An O atom (bonded to 3 In and 1 Ga; 2.62 Å from the defect) at interstitial H (charge -1; as H on metal; nearest metals Zn at 1.6 Å, Zn at 1.8 Å, In at 2.7 Å, In at 2.7 Å and Zn at 3.2 Å) in non-crystalline InGaZnO4 was studied in HSE06 on r2SCAN geometries (remark: such values missed their lab check; a learned potential made the glass; usually not the lowest form at this charge; includes a lasting rearrangement of the glass), where its C_Q (e²qQ/h) of ¹⁷O equals -2.97 MHz.